{"formula": "wurtzite GaN", "sg": "P63mc", "case": "Be–Sn defect pair (Be_Ga–Sn_Ga), charge 0, atom: Sn with 4 N at 2.03 to 2.08 Å, part of the defect", "xc": "PBEsol ΔSCF on r2SCAN geometries", "remark": "such values missed their lab check, which had only other elements", "core-level Sn 3d binding-energy shift (relative to Sn on Ga's site at charge +1) [eV]": -0.47}
{"formula": "zinc-blende InP", "case": "Sn–vacancy defect pair (Sn_In–Vac_P), charge 0, atom: Sn with 3 P at 2.60 to 2.64 Å, part of the defect", "xc": "PBEsol ΔSCF on r2SCAN geometries", "remark": "such values missed their lab check, which had only other elements; one k-point can split like atoms by about 0.3 eV", "core-level Sn 3d binding-energy shift (relative to Sn on In's site at charge +1) [eV]": -1.13}
{"formula": "monoclinic Ga2O3", "case": "Mg–Sn defect pair (Mg_Ga–Sn_Ga), charge 0, on the Ga site with 6 O at 1.94 to 2.07 Å, atom: Sn with 6 O at 1.99 to 2.12 Å, part of the defect", "xc": "HSE06 ΔSCF on r2SCAN geometries", "remark": "such values missed their lab check, which had only other elements", "core-level Sn 3d binding-energy shift (relative to Sn on Ga's site at charge +1) [eV]": -0.47}
{"formula": "zinc-blende GaAs", "sg": "F-43m", "case": "Mg on Ga's site next to Sn on Ga's site, charge 0, atom: Sn with 4 As at 2.57 to 2.61 Å, part of the defect", "xc": "HSE06 ΔSCF on r2SCAN geometries", "remark": "such values missed their lab check, which had only other elements; one k-point can split like atoms by about 0.3 eV", "core-level Sn 3d binding-energy shift (relative to Sn on Ga's site at charge +1) [eV]": -0.26}